Computed values

| Formula | Case | Method | Remark | Result |
|---|---|---|---|---|
| added Pd atom in a-Si3N4 | cell average, taking the minimum-energy configuration from each cell | DD-PBE0 on r2SCAN geometries | not checked against measurements; a learned potential made the glass; the guest binds to a flaw of the glass in some cells | transition level above valence band (+2/+1) 1.25 eV; transition level above valence band (+1/0) 1.80 eV |
| added La atom in a-Ti35Al15N50 | starting positions at the largest voids, after relaxation, mean over sites | RPBE on r2SCAN geometries | not checked against measurements; a learned potential made the glass; an estimate, as the glass settled further at some sites | solution energy (against bulk La) -0.10 eV |
| reaction Ni(tmeda)Cl2* + Al(CH3)2Cl* → Ni(tmeda)Cl* + Al(CH3)2Cl2* on Al-terminated NiAl(100) | tmeda: tetramethylethylenediamine | rev-vdW-DF2 | this method puts whole depositions too far uphill | reaction energy (each species adsorbed separately) 0.20 eV |
| Hf0.5Zr0.5O2:Sn (Pca2₁, Sn on 6.25% of cation sites) | epitaxial constraint: polar phase (001), biaxial strain +2%, orientation of lowest energy for this phase, 1 SQS, Hf15Zr15Sn2O64 | r2SCAN+rVV10 | - | volume per cation site 34.32 Å³; mean in-plane stress (positive if tensile) 5.4 GPa |
| CuCl(110) surface | reaction Cu(NH3)* + NH3(g) → Cu(NH3)2* at a top Cu atom (originally bonded to 3 Cl), cell area 1.60 nm² | rev-vdW-DF2//r2SCAN+rVV10 | not checked against measurements; a state is an ion pair, not a neutral adsorbed molecule; the whole slab distorted, so it may not be the real surface | reaction energy of the ligand's uptake -0.93 eV |
| amorphous indium gallium zinc oxide (In:Ga:Zn = 2:2:1 in atomic ratio) with interstitial hydrogen | S6 (168-atom structural model) | HSE06 (relaxed in HSE06) + transition-state theory with r2SCAN prefactors | a learned potential made the glass; the activation energy is too high, to judge by measurements; corrected for the glass's own relaxation | log10 of the defect's diffusivity in cm²/s (charge +1, at 100 °C) -16.6; log10 of the defect's diffusivity in cm²/s (charge +1, at 200 °C) -13.5; log10 of the defect's diffusivity in cm²/s (charge +1, at 300 °C) -11.5; log10 of the defect's diffusivity in cm²/s (charge +1, at 400 °C) -10.0 |
| Q³ α-cristobalite SiO2(101) surface (4.9 SiOH nm⁻²) | band of the antisymmetric C-H stretch of CH2 bonded to two C (mixed with the C-H stretch of CH bonded to two C and Ir; 3 modes per cell) at the reacting site after the step O-H* + Ir(EtCp)(cod) → O-Ir(cod)* + EtCpH (cod = 1,5-cyclooctadiene), simulation cell of 1.6 nm² | r2SCAN+rVV10 | such values missed their lab check in r2SCAN+rVV10; the product may have lower forms | harmonic wavenumber of the band's lowest mode 3043 cm-1; harmonic wavenumber of the band's highest mode 3076 cm-1; harmonic wavenumber (as seen by a field normal to the surface) 3066 cm-1; harmonic wavenumber (as seen by a field parallel to the surface) 3075 cm-1 |
| second transition state for Si–N bond breaking in aqueous silicon nitride etching by H2O with the aid of NH3 (cluster model Si(NHSiH3)2(NH2)-NH2) | 3 further explicit waters, etchant at 1 mol/L, associative path; at this point: 2 H transfers | B3LYP-D4/C-PCM | - | Si-N distance (bond to the leaving group) 1.904 Å; magnitude of the imaginary frequency 824 cm-1 |